| crystal | system | theory | mean length of the In atom's bonds to the host (in the second atomic layer) [Å] | mean length of the In atom's bonds to the host (in the third atomic layer (between the dimer rows)) [Å] | mean length of the In atom's bonds to the host (in the fourth atomic layer (between the dimer rows)) [Å] | mean length of the In atom's bonds to the host (in the fourth atomic layer (under a dimer row)) [Å] | mean length of the In atom's bonds to the host (in the sixth atomic layer) [Å] | mean length of the In atom's bonds to the host (in the ninth atomic layer) [Å] |
|---|---|---|---|---|---|---|---|---|
| clean Si(001)-2×1 with a top layer of P | neutral In atom on Si's site, computational cell spanning 2.36 nm^2 | r2SCAN+rVV10 | 2.58 | 2.56 | 2.55 | 2.48 | 2.53 | 2.53 |